DFT results

H interstitial near Si3N4 on both polar faces of Al0.25Ga0.75N, within amorphous Si3N4, 5.7 Å from interface 2, where it meets the (000-1) nitrogen face of Al0.25Ga0.75N, attached to 1 N at charge +1 versus 1 Si at charge -1; HISS (remark: one site in one model; shallow levels aren't counted; the defect moves or rebonds away from this site; its depth differs with its charge); stable charge state q at EF = EV (Al0.25Ga0.75N) 1 e; stable charge state for the Fermi level at the Al0.25Ga0.75N conduction band minimum -1 e
Al vacancy near the SiO2/Al0.25Ga0.75N interface, polar faces of Al0.25Ga0.75N, 0.6 Å into the Al0.25Ga0.75N from interface 1, the metal face, (0001), of Al0.25Ga0.75N against SiO2, at a site bonded to 3 N + 1 O; HISS (remark: one site in one model; shallow levels aren't counted; the defect moves or rebonds away from this site; includes a wider rearrangement of the stack); stable charge state q at EF = EV (Al0.25Ga0.75N) 4 e; stable charge state for the Fermi level at the Al0.25Ga0.75N conduction band minimum -3 e